{"compound": "ScHf₂TaC₄", "space_group": "No. 10", "method": "DFT (PBEsol)", "formation energy per atom [eV/atom]": -0.88}
{"compound": "Ba2Mg4PbSn3", "space_group": "P-4m2", "method": "PBEsol+D3(BJ)", "remark": "doubtful: it includes the strain energy of another functional's geometry", "formation energy per atom [eV/atom]": -0.53}
{"compound": "LaCoGaSi", "space_group": "No. 63", "method": "MACE-MPA-0 (machine-learned potential)", "remark": "without LO-TO splitting", "highest optical phonon frequency at Γ [cm^-1]": 286}
{"compound": "SrCu₂O₂", "space_group": "No. 141", "method": "optB88-vdW", "remark": "doubtful: the result may have an error that comes from the set-up or the analysis", "me* [m_e]": 0.46}